DFT results

Compound	Symmetry	System	Theory	Remark	Result
gas-phase dissociation Ni(CO)2(NCMe) → Ni(CO)2 + MeCN	-	NCMe: acetonitrile	r²SCAN-D4//ωB97X-D3(BJ)	not checked against measurements	dissociation energy at 0 K 1.29 eV
α-alumina	#167	Ag-for-Al substitution, spin magnetic moments of 1 and 0 μB in charge states -1 and -2, respectively	HSE06	such barriers missed their lab check, and real ones can be far lower	classical barrier to electron trapping by the defect in charge state -1, from configuration-coordinate curves 1.72 eV; Marcus-theory energy barrier to electron capture, initial charge -1 1.42 eV; Marcus hole-capture barrier, q = -2 0.84 eV
beta-Ga2O3	C2/m	S on O's site, on the O site with 3 Ga neighbours at a mean 1.91 Å, net spin 0 μB at charge +4 and 1 μB at charge +3, in a metastable form at charge +4	HSE06	it has rearranged away from the named sites; the same atoms are lower as another defect; a lower electronic state was found; one charge is never the lowest (negative U); one vibration describes it poorly; the host also self-traps holes; from an extrapolated curve; such barriers missed their lab check, and real ones can be far lower	Marcus hole-capture barrier, q = +3 0.09 eV
a-InGaZnO (In:Ga:Zn = 10:1:1)	-	15 O atoms (those within 4 Å of the defect) at an O vacancy with one H 2.3 Å away (charge -1; as H on metal; the missing O was bonded to 3 In; the metals nearest to the vacant site are In at 1.5 Å, In at 1.9 Å, In at 2.3 Å, In at 3.1 Å and In at 3.5 Å)	r2SCAN	not checked against measurements; a learned potential made the glass; it may ionize in a larger cell; metals trap two of the electrons, and in HSE06 such forms are almost never as stable as charge +1; without the cell's charged background, about 0.2 eV higher per unit of positive charge	average initial-state O 1s BE shift vs. the same atoms in the defect-free cell -0.09 eV
a free-standing (010) film of 6 cation layers cut from non-polar orthorhombic (Pbcn) ZrO2	-	indexed on a 5.0 × 5.6 × 5.2 Å cell, with 2 H2O taken up on each face per 26 Å² cell	r²SCAN on r²SCAN+rVV10 geometries	the same calculation in r2SCAN+rVV10 missed its lab check; the Pbcn crystal isn't quite a minimum; the bare film is only metastable; it may have no barrier to the lower form; only metastable	average adsorption energy E_ads per H2O molecule, referenced to the clean slab (negative if favourable) -2.173 eV
single O vacancy in the near-interface region of an amorphous SiO2/(-201)-oriented β-Ga2O3 structure	-	0.4 Å into the amorphous SiO2 from interface 1, total charge 0, reaction: the O vacancy + H2 → 2 H on its cations	r2SCAN	one path at one site in one model; not checked against measurements	forward activation energy 0.42 eV; reverse reaction barrier 2.96 eV; reaction energy ΔE_r (E_FS − E_IS) -2.54 eV
wurtzite aluminum nitride	-	Ga–vacancy complex (Ga_{Al}–V_{N}), charge -2, spin 1/2, about Cs symmetry, nucleus: N with 4 Al at 1.88 to 2.01 Å, 2.01 Å from the atom with the most spin, mean of 2 alike	r²SCAN on HSE06 geometries	in a test radical the isotropic part was over 25% off the all-electron value	a_iso(¹⁴N) 17.9 MHz; dipolar hyperfine coupling T of ¹⁴N (A∥ = A_iso + 2T) 1.42 MHz
rhombohedral lanthanum aluminate	-	N–vacancy complex (N_{O}–V_{La}), charge +1, C1 symmetry, atom: the defect's N, with 2 O and 1 La as neighbours	r2SCAN	-	highest local vibrational mode (LVM) frequency with only this atom allowed to move 846 cm⁻¹; single-atom vibrational frequency along the axis of intermediate stiffness with all other atoms frozen 670 cm⁻¹; Einstein-oscillator wavenumber ν̃_E for one atom vibrating along its axis of smallest force constant in an otherwise rigid lattice 268 cm⁻¹
germanium (100) surface in the 2×1 reconstruction with one hydrogen atom at each end of every dimer	-	etch step (*Ge)2(*GeH)GeBr + HBr(g) → (*Ge)2GeBr2 + *GeH2 (HBr breaking the Ge-Ge dimer bond), A_cell = 1.28 nm²	r²SCAN+rVV10	its k-points omit Γ, so the gap may be too wide	computed pre-reaction bandgap of the thin slab with surface states 1.39 eV; computed HOMO–LUMO gap of the thin slab at the transition state, including surface states 1.07 eV; computed electronic gap of the thin slab model with surface-bound products, counting surface states 1.44 eV
H(ads) on Rh(211) with 2.2 C5H4Et(ads) per nm² already present	-	slab cell with a surface area of 1.78 nm²	r²SCAN+rVV10//rev-vdW-DF2	the same calculation in rev-vdW-DF2 missed its lab check on clean surfaces; the search may have missed a lower arrangement of the layer; the slab's lower magnetic state isn't used; the clean surface's cell may differ in width	ΔΔE_ads vs. clean surface (positive = weaker binding) 0.08 eV
diamond(111) with one H on each top C atom	-	etch step (*C)3CH + H(g) → (*C)2CH2 + *C• (H• breaking the C-C back bond), A_cell = 0.88 nm²	HSE06-D3(BJ)//r²SCAN+rVV10 with a ωB97M-V cluster correction	r2SCAN+rVV10 missed its lab check on barriers; a lower path may exist; semilocal DFT tends to lower or remove radicals' barriers	E_act (adsorbed reactants → TS) 2.32 eV; barrier height relative to the separated reactants 2.39 eV; reverse barrier height 0.70 eV; effective activation energy E_a,eff (greatest rise from any state to any later state) 2.39 eV
reaction Hf(NH)F2* + H* → Hf(NH)F* + HF* on the Hf/N-terminated HfN(100) surface	-	-	harmonic transition-state theory on rev-vdW-DF2	this method missed its lab check on barriers; freeing the products takes more than this barrier; a lower minimum lies just before the saddle; a reactant or product has no intact minimum	log10 of the forward reaction rate per site in s⁻¹ at unit coverages and 200 °C -16.1; log10 of the forward reaction rate per site in s⁻¹ at unit coverages and 300 °C -11.0; log10 of the forward reaction rate per site in s⁻¹ at unit coverages and 400 °C -7.4